Calculated properties

zinc monoxide (space group P42/mnm, #136), neutral zinc vacancy, supercell of 32 atoms
functional: GGA-PBE
mean outward shift of the defect site's first shell of neighbours: 0.233 Å
largest shift of a host atom: 0.302 Å

Ti2CN (space group Amm2), neutral N vacancy (site 3 of 3), 24-atom cell
functional: GGA-PBEsol
mean outward shift of the defect site's first shell of neighbours: 0.082 Å
largest shift of a host atom: 0.093 Å

Nb4Ta2AsP5 (space group Cm, #8), neutral arsenic-on-phosphorus antisite defect (site 2 of 5), supercell of 36 atoms
functional: r²SCAN
mean outward shift of the defect site's first shell of neighbours: 0.044 Å
largest shift of a host atom: 0.049 Å

InNi2La2 (space group P4/mbm, #127), neutral nickel vacancy, supercell of 30 atoms
functional: GGA-PBEsol
mean outward shift of the defect site's first shell of neighbours: 0.043 Å
largest shift of a host atom: 0.127 Å